Computed values

| Compound | Space group | Case | Functional | QTAIM atomic charge q(Co) [e] | Local magnetic moment on Co [Bohr magnetons] | Relaxation volume [Å^3] | Minimum Co-Al distance [angstrom] |
|---|---|---|---|---|---|---|---|
| PtAl₂ | Fm-3m, #225 | cobalt replacing platinum (Co_Pt) | DFT (r2SCAN) | -4.04 | 0 | -7.1 | 2.44 |